formula, case, method, remark, result
amorphous SiO2 with 4.1 OH per nm², "reaction O-H* + RuCp2 → O-Ru(C5H5)* + CpH (RuCp2 = bis(cyclopentadienyl)ruthenium) at a full inhibitor layer of acetic acid (bound by AcOH + OH* → C2H3O2* + H2O; 3.4 per nm²), less one molecule per cell,, 1.45 nm² cell", ωB97M-V//r²SCAN+rVV10, not checked against measurements; one patch of a glass that a learned potential made; the slab has a lower form, "energy of the transition state with respect to the separated reactants 1.94 eV; activation barrier relative to the adsorbed state 2.63 eV; inhibitor-induced shift in transition-state energy (inhibited minus uninhibited surface, each at its best site) 1.13 eV; ΔE_rxn (separated reactants → adsorbed products) 0.87 eV; ΔE, separated reactants → separated products 2.03 eV"
gas-phase dissociation AlCp → Al + Cp, -, ωB97M-V//ωB97X-D3(BJ), not checked against measurements, "bond strength (BDE, 0 K) 4.10 eV"
reaction Ru(OAc)2(g) → Ru(OAc)(g) + OAc(g), -, ωB97M-V//ωB97X-D3(BJ), not checked against measurements, "bond strength (BDE, 0 K) 4.56 eV"
non-crystalline In–Ga–Zn oxide with [In]:[Ga]:[Zn] = 1:1:4, "O atom (bonded to 1 Ga and 2 Zn; 2.79 Å from the defect) at interstitial H (charge -1; as H on metal; nearest metals In at 1.8 Å, Ga at 2.4 Å, Zn at 2.6 Å, Zn at 2.7 Å and Ga at 3.3 Å)", r²SCAN, "not checked against measurements; a learned potential made the glass; usually not the lowest form at this charge; without the cell's charged background, about 0.2 eV higher per unit of positive charge; with the core hole its sign may differ", "O 1s binding energy shift in the initial-state approximation, relative to the O mean in the pristine film -0.46 eV; initial-state ΔBE(O 1s) vs. the same atom without the defect -0.08 eV"
diamond cubic Si, "complex of substitutional C and interstitial C, charge -1, spin 1/2, about C2v symmetry, nucleus: Si with 4 Si at 2.34 to 2.36 Å, 3.43 Å from the atom with the most spin, mean of 4 alike", DD-PBE0 on HSE06 geometries, the isotropic part lacks core polarization, A_iso(²⁹Si) -30.8 MHz; silicon-29 dipolar hyperfine coupling constant (A∥ − A_iso)/2 -3.24 MHz
"threefold-coordinated Ge atom bonded to two Ge and one O, close to the Al2O3/Ge(001) interface", "0.9 Å into the Ge from interface 1, the upper (001) face of Ge against Al2O3, total charge 0, reaction: Ge• + H2 → Ge-H + H", r²SCAN+rVV10, "one path at one site in one model; the released atom ends up bonded, not free; not checked against measurements", formation energy of the initial state from the neutral dangling bond and gas-phase H2 -0.08 eV; relative energy of the transition state (zero: separated neutral dangling bond and H2 gas molecule) 0.57 eV; reaction energy ΔE_r with non-interacting reactants and non-interacting products 1.51 eV
one Hf atom on free-standing pristine monolayer 1H-TaS2, -, r²SCAN+rVV10 on rev-vdW-DF2 geometries, "this method missed its lab check; noisy, as this method makes the sheet falsely magnetic", "adsorption energy at the most stable site, relative to the isolated atom (positive = bound) 7.02 eV; energy at the penetration transition state, referenced to the free atom -3.27 eV"
surface reaction NiF2* → NiF* + F* on the Ni-terminated δ-Ni2Si(100) surface (axes b < a < c), -, harmonic transition-state theory on rev-vdW-DF2, "this method missed its lab check on barriers; no saddle, as the path falls straight to the products", "log₁₀(k_−1/s⁻¹), reverse step, per site with θ = 1 for each reacting adsorbate, T = 300 °C 6.6"